## SbO₂(CH₄N₂)(CH₅PO₃N₂)₃(OH) in P1
HSE06+D3 results
calculated band-gap energy (incl. SOC): 5.84 eV
density: 2.20 g cm⁻³
formation energy with respect to competing phases: 170 meV per atom

## Sr₇PbTa₁₆O₄₈ in Cm
HSEsol results
calculated band-gap energy (incl. SOC): 4.17 eV
density: 8.01 g cm⁻³
formation energy with respect to competing phases: 2 meV per atom

## Sc16SnGe15O56 in R-3m
HSE06 results
calculated band-gap energy (incl. SOC): 5.52 eV

## Ti12Sn3GeO32 in C2
r2SCANh results
calculated band-gap energy (incl. SOC): 3.69 eV
density: 5.06 g cm⁻³
formation energy with respect to competing phases: 29 meV per atom